Computed values

Cl substituting for Co at the Σ11 (113)[1-10] symmetric tilt grain boundary in fluorite CoSi2 (one solute atom per 0.94 nm²) was studied in RPBE (remark: not checked against measurements; the solute relaxes over 1 Å off that site), where its E_seg,min (from a substitutional site in bulk CoSi2, negative if bound) equals -0.79 eV. Within r2SCAN, C substituting for Si at the coincidence interface of Si-terminated CoSi2(111) with β-Si3N4(0001) (one solute atom per 0.49 nm², matched at 4:1 surface cells, rotated by 0°, Si3N4 strained by -1.2% and -1.2%) (remark: not checked against measurements; an idealized interface, with no sites tried inside the Si3N4) is found to have an E_seg,min (from a substitutional site in bulk CoSi2, negative if bound) of -0.88 eV.